First-principles data

When a C atom (in C2H6AlO3; bonded to 3 H and O) of the adsorbed product of the step O-AlMe2* + O3 → O-AlMe(OOOMe)* (earlier: AlMe3 monomer binds at O-H and loses Me as CH4) on (0001)-oriented α-Al2O3 with its surface hydroxylated to 15.3 bridging OH per nm² (coverage 0.73 per nm²) is calculated with r2SCAN ΔSCF on r2SCAN+rVV10 geometries (remark: not checked against measurements; the product may have lower forms), the C 1s core-level shift (CLS) referenced to C coordinated by 3 H and Al in the free AlMe3 molecule is 1.28 eV, the initial-state component of the C 1s chemical shift with respect to C with one Al and 3 H neighbours in trimethylaluminium vapour is 1.70 eV and the final-state (screening) part of the C 1s shift (relative to C bonded to 3 H and Al in gaseous AlMe3) is -0.42 eV. We ran HSE06-D3//r2SCAN+rVV10 on adsorbed MoCl5 on the hydroxylated (-111) surface of monoclinic ZrO2, with 4.5 bridging OH groups per nm² (coverage 0.75 per nm², intact) (remark: not checked against measurements; a bond of the surface opens) and found that its energy of adsorption, negative when adsorption is favorable is -3.70 eV.